Calculated properties

Q: What does r2SCAN ΔSCF on r2SCAN+rVV10 geometries give for a Cl atom (in Cl2MoO2; bonded to Mo) of reacted MoO2Cl2 (split into ClMoO2 (on Ga and N) and Cl (on Ga)) on bare (10-10) face of GaN (coverage 1.01 per nm²) (remark: not checked against measurements; other products may be lower; less sure, as electrons probably drifted into a level that the hole pulls down)?
A: The core-level Cl 2p3/2 binding-energy shift (relative to Cl bonded to Mo in gaseous MoO2Cl2) is -2.45 eV and the final-state (screening) part of the Cl 2p3/2 shift (relative to Cl bonded to Mo in gaseous MoO2Cl2) is -1.64 eV.

Q: What does PBEsol ΔSCF on r2SCAN+rVV10 geometries give for a Cl atom (bonded to Si; one of 2 alike) of intact adsorbed Si2Cl6 on adsorbate-free Rh(111) (coverage 1.01 per nm²) (remark: not checked against measurements; at best metastable, as a reacted form is lower; a charge-transfer final state, so the main line may lie higher)?
A: The core-level Cl 2p3/2 binding-energy shift (relative to Cl bonded to Si in gaseous Si2Cl6, after adding the adsorbate-free surface's work function) is -1.46 eV.

Task: estimate the PBEsol ΔSCF on r2SCAN+rVV10 geometries result for a Cl atom (bonded to Al, and to 2 Mo of the surface) of intact adsorbed AlCl3 on adsorbate-free Mo(110) (coverage 0.89 per nm²) (remark: not checked against measurements; at best metastable, as a reacted form is lower).
Answer: core-level Cl 2p3/2 binding-energy shift (relative to Cl bonded to Al in gaseous AlCl3, after adding the adsorbate-free surface's work function) -2.35 eV

Q: What does PBEsol ΔSCF on r2SCAN+rVV10 geometries give for a Cl atom (bonded to Ta; Cl-Ta 2.33 Å) of intact adsorbed TaCl5 on amorphous Al₂O₃ surface at a coverage of 7.2 F atoms per nm² (coverage 0.90 per nm²) (remark: not checked against measurements; one small patch, and a learned potential made the glass; the surface is metastable, as it has a lower form; a bond of the surface opens)?
A: The core-level Cl 2p3/2 binding-energy shift (relative to Cl bonded to Ta in gaseous TaCl5, 2.27 Å from its heavy neighbour) is -1.48 eV.